compound	theory	interface separation energy [J/m2]	shortest film–substrate distance [Å]	interface dipole potential [eV]
orthorhombic RuSb<sub>2</sub> (101)/M'-GdTaO<sub>4</sub> (11-1) interface	r2SCAN+rVV10	0.73	2.18	0.28